DFT (PBEsol) gives S diffusion along the Σ11 (113)[1-10] symmetric tilt grain boundary in fcc Ir (remark: the same calculation in r2SCAN missed its lab check) a relative energy of substitutional S, referenced to the most stable S state there of 0.00 eV, an energy of substitutional S paired with an Ir-site vacancy, relative to the lowest-energy S state there of 0.77 eV and a ΔE of the S interstitial or interstitialcy vs. the most stable S configuration there of 1.33 eV.
r2SCAN meta-GGA gives S diffusion along the coincidence interface of Cu(001) with TiN(001) (periodic interface cell with 13:9 surface cells, 33.7° between the lattices, TiN strain 1.5% × 1.5%) (remark: this method missed its lab check; an idealized interface) a relative energy of substitutional S, referenced to the most stable S state there of 0.01 eV, an energy of substitutional S paired with an Cu-site vacancy, relative to the lowest-energy S state there of 0.00 eV and a ΔE of the S interstitial or interstitialcy vs. the most stable S configuration there of 0.22 eV.
DFT (PBEsol) predicts that grain-boundary diffusion of S along the (11-24)[1-100] symmetric tilt boundary of hcp Ru (remark: the same calculation in r2SCAN missed its lab check) has a relative energy of substitutional S, referenced to the most stable S state there of 0.14 eV, an energy of substitutional S paired with an Ru-site vacancy, relative to the lowest-energy S state there of 1.39 eV and a ΔE of the S interstitial or interstitialcy vs. the most stable S configuration there of 0.00 eV.
r2SCAN meta-GGA predicts that S diffusion along the coincidence interface of Cu(111) with Al-terminated wurtzite AlN(0001) (matched at 13:9 surface cells, rotated by 13.9°, AlN strained by -2.2% and -2.2%) (remark: this method missed its lab check; an idealized interface) has a relative energy of substitutional S, referenced to the most stable S state there of 0.00 eV, an energy of substitutional S paired with an Cu-site vacancy, relative to the lowest-energy S state there of 0.68 eV and a ΔE of the S interstitial or interstitialcy vs. the most stable S configuration there of 1.47 eV.